Simulation summary

Formula	Space group	Theory	Remark	Net moment [μB/atom]
Pb5TiO8	Cccm	r2SCAN+rVV10	-	0.0
CoGaAl2	Pnma, #62	r²SCAN	-	0.0
SrMn2Co2AlGe2Si	P4mm, #99	r²SCAN	-	0.1
NiCoO3	R3	HSE06	-	0.2
TiSn2O4	P42/mbc, #135	r2SCAN+rVV10	-	0.0
Ti5MoC2N4	P-3m1, #164	r²SCAN	-	0.0
Mo4TcO14	P3m1, #156	r2SCAN+U	-	0.0
NiCoScF7	P21212	r2SCAN+U	-	0.0
Na2MgSc2Te5	P3m1, #156	r²SCAN	-	0.0
NbVS3	P-1	r2SCAN+rVV10	-	0.0
ScSi2O6	P-1, #2	r²SCAN	the magnetic order is undecided	0.1
GaNb3N6	R3, #146	r²SCAN	-	0.0
VOF	P21, #4	r2SCAN+U	-	0.0
CdTh5Se4	Cmcm, #63	r2SCAN+rVV10	-	0.0
VSiF7	P-1, #2	r2SCAN+U+rVV10	-	0.0
Fe3InO6	P-3m1, #164	r2SCAN+rVV10	-	0.0